Computed values

Formula, Space group, Case, Functional, Result
Ru₃Fe₅O₁₅, P6₃22, -, r²SCAN+U, density 5.83 g/cm³; energy above competing phases 49 meV/atom
WY₂N₄, Fd-3m, -, r2SCAN meta-GGA, density 6.99 g/cm³; cohesive energy 6.34 eV/atom
Sn₂MnHf, Pbam, no spin, r2SCAN meta-GGA, density 10.47 g/cm³; cohesive energy 3.98 eV/atom; states at Fermi level 1.046 per eV per atom
BiSc3Te6, P4/mmm, -, r²SCAN+rVV10, density 6.28 g/cm³; energy above competing phases 274 meV/atom; cohesive energy 3.90 eV/atom; states at Fermi level 0.17 per eV per atom
YAl3S6, Ibam, -, r2SCAN meta-GGA, density 2.44 g/cm³; energy above competing phases -4 meV/atom; cohesive energy 4.81 eV/atom
silver orthovanadate (Ag₃VO₄), P-42₁c, -, r2SCAN meta-GGA, density 6.42 g/cm³; energy above competing phases 58 meV/atom; cohesive energy 4.29 eV/atom
Sc3Ge2, Cmme, -, r2SCAN meta-GGA, density 4.65 g/cm³; energy above competing phases 18 meV/atom; cohesive energy 4.87 eV/atom; states at Fermi level 0.50 per eV per atom
Pd₂NiO₅, P-1, -, r²SCAN+U, density 6.74 g/cm³; energy above competing phases 40 meV/atom
Ga₂MgGeN₄, Pc, -, r2SCAN meta-GGA, density 5.26 g/cm³; energy above competing phases 7 meV/atom; cohesive energy 4.49 eV/atom
Sc₂FeCuO₅, Pna2₁, -, r²SCAN+U, density 4.65 g/cm³; energy above competing phases 105 meV/atom
W₃Nb₆La₂NaTe₃O₃₆, P-3m1, -, GGA-PBEsol, density 5.63 g/cm³; energy above competing phases 98 meV/atom; states at Fermi level 0.03 per eV per atom
Nb₂Ba₅RbTe₁₀, I422, -, r2SCAN meta-GGA, density 5.29 g/cm³; energy above competing phases 108 meV/atom; cohesive energy 3.96 eV/atom; states at Fermi level 0.22 per eV per atom
ZrGaO₄, P2₁/c, -, r2SCAN meta-GGA, density 5.16 g/cm³; energy above competing phases 165 meV/atom; cohesive energy 5.89 eV/atom
AlGaIn₂Cu₄S₈, P-4, -, r2SCAN meta-GGA, density 4.39 g/cm³; energy above competing phases 4 meV/atom; cohesive energy 3.89 eV/atom
Sn₂Ga₂Ti, P4/nmm, -, r2SCAN meta-GGA, density 6.84 g/cm³; energy above competing phases 120 meV/atom; cohesive energy 3.55 eV/atom; states at Fermi level 0.40 per eV per atom
WSnO₅, Pnna, -, r²SCAN+rVV10, density 7.76 g/cm³; energy above competing phases 107 meV/atom; cohesive energy 5.79 eV/atom
Ge₅C₂F₂, P-1, -, r²SCAN+rVV10, density 4.52 g/cm³; energy above competing phases 85 meV/atom; cohesive energy 4.82 eV/atom; states at Fermi level 0.02 per eV per atom
CaYMnZrO6, Cc, -, r2SCAN meta-GGA, density 5.01 g/cm³; energy above competing phases 76 meV/atom; cohesive energy 6.46 eV/atom
CuTi2SbO6, Cmmm, -, r²SCAN+rVV10, density 5.60 g/cm³; energy above competing phases 196 meV/atom; cohesive energy 5.69 eV/atom; states at Fermi level 0.19 per eV per atom
RuSiO₄, I-4, -, r2SCAN meta-GGA, density 3.33 g/cm³; energy above competing phases 546 meV/atom; cohesive energy 5.28 eV/atom
Bi₂SbTe₅, P4/mmm, -, r²SCAN+rVV10, density 7.59 g/cm³; energy above competing phases 191 meV/atom; cohesive energy 2.57 eV/atom; states at Fermi level 0.46 per eV per atom
Ni₃MnSi₈, Pm-3m, -, r2SCAN meta-GGA, density 4.84 g/cm³; energy above competing phases 19 meV/atom; cohesive energy 4.85 eV/atom; states at Fermi level 0.29 per eV per atom
Ta₂O₃, P4/m, -, r2SCAN meta-GGA, density 11.29 g/cm³; energy above competing phases 85 meV/atom; cohesive energy 7.42 eV/atom; states at Fermi level 0.19 per eV per atom
MoGa₂O₅, Pnnm, -, r2SCAN meta-GGA, density 5.16 g/cm³; energy above competing phases 85 meV/atom; cohesive energy 5.20 eV/atom